| formula | space group | system | functional | remark | result |
|---|---|---|---|---|---|
| Ba2WO5 | Pnma | +2.25% shear strain between [001] and [100] | HSE | - | mean nearest-neighbour distance 2.087 angstrom; minimum first-shell distance around Ba 2.582 angstrom; longest Ba bond length in the first coordination shell 3.004 angstrom |
| Ag2 Au7 | P3̄1m, trigonal | - | r²SCAN | - | formation energy 0.0 eV per atom |
| La1 Mn1 O6 Sb1 | P312, trigonal | (0001) in-plane biaxial strain of +2% | r2SCAN+rVV10 | - | max. atomic spin moment ms 2.670 Bohr magnetons; orbital contribution to the magnetic moment of the most magnetic element -0.019 Bohr magnetons; ΔE vs. the undeformed cell 9.512 meV per atom; mean in-plane normal stress in the tension-positive convention 5.757 GPa |
| Cu2 P2 Th1 | P3̄m1, trigonal | - | r²SCAN | doubtful: the result may have an error that comes from the set-up or the analysis | bulk modulus K 104 GPa |
| Al2 Cr1 Ge2 Nb3 | P3m1, trigonal | - | HSE | not the ground state; doubtful | formation energy -0.1 eV per atom |
| Lu2 S1 Se2 | Imm2, orthorhombic | - | HSE | - | density 6.637 g/cm^3; mean nearest-neighbour distance 2.730 angstrom |
| N2 Sr3 | C2/m, monoclinic | - | r²SCAN | - | average Sr-site bond length (first coordination sphere) 2.714 angstrom |
| PtCuSn6 | R-3 | - | GGA-PBEsol | - | DOS within ~0.2 eV of EF 0.414 states/eV per atom |
| ordered CsMgZn₃As₁.₅P₁.₅ | Fmm2, orthorhombic | Fmm2-type order, 47% pairs of dissimilar atoms | WC | doubtful: it includes the strain energy of another functional's geometry | configurational energy relative to the ordered C2 structure containing 73% unlike pairs 1.528 meV per atom |
| As2 Bi1 Cd4 K4 Sb1 | I4mm, tetragonal | (110) in-plane biaxial strain of -2.4% | HSE | - | V/N 29 Å³ per atom |
| ordered Sc₀.₂₅In₀.₂₅Al₀.₅N | C2/m, monoclinic | - | GGA-PBEsol | - | Debye temperature (elastic) 780.4 K |
| Ba5 Bi2 O1 Se1 | P4/mmm, tetragonal | - | SevenNet-0 (machine-learned potential) | - | V/N 39 Å³ per atom |